First-principles data

| crystal | symmetry | case | method | remark | result |
|---|---|---|---|---|---|
| Mo3Si | Pm-3n, cubic | ruthenium diffusing by the vacancy mechanism, on the Mo sublattice, in a pair with one Mo vacancy | r2SCAN meta-GGA | - | Bader charge of Ru in the lowest-energy configuration -0.48 e; μ(Ru) in the lowest-energy state 0 Bohr magnetons; relaxation volume in the lowest-energy state -7.9 Å3; d_min(Ru-Mo) in the lowest-energy configuration 2.53 Å; d_min(Ru-Si) in the lowest-energy configuration 2.57 Å |
| clean Ru(0001) | - | surface Ru atom (bonded to 9 Ru, and to C and Hf of the adsorbate; 0.1 Å above the adsorbate-free surface's top heavy atom; one of 2 alike) beside intact adsorbed HfCp2Me2, surface coverage 0.99 nm⁻² | r²SCAN on r²SCAN+rVV10 geometries | partly dissociated, with a bond stretched by over 18% | Ru Bader charge (ground state) -0.14 e; final-state Bader charge of Ru, including the core-hole charge -0.40 e; full span of initial-state Ru 3d5/2 XPS shifts within the set of like atoms (highest − lowest) 0.14 eV |
| pristine CoSi2(111) terminated by a complete Si–Co–Si triple layer | - | Ru atom (in O3Ru; bonded to 3 O, and to Si and 2 Co of the surface) of reacted RuO4 (split into O3Ru (on Co and Si) and O (on Co and Si)), surface coverage 0.91 nm⁻² | r²SCAN on r²SCAN+rVV10 geometries | other products may be lower | Ru Bader charge (ground state) 0.38 e; final-state Bader charge of Ru, including the core-hole charge 0.13 e; core-hole-induced increase in the adsorbate's Bader electron count (overestimates CT) 1.11 |
| α-Al2O3 (0001) (hydroxylated, bridging OH: 15.3 nm⁻²) | - | Ru atom (in a molecule with no bond to the surface; bonded to 7 C) of intact adsorbed tricarbonyl(1,3-cyclohexadiene)ruthenium, surface coverage 0.73 nm⁻² | r²SCAN on r²SCAN+rVV10 geometries | - | Ru Bader charge (ground state) 0.71 e; final-state Bader charge of Ru, including the core-hole charge 0.34 e; core-hole-induced increase in the adsorbate's Bader electron count (overestimates CT) 0.06 |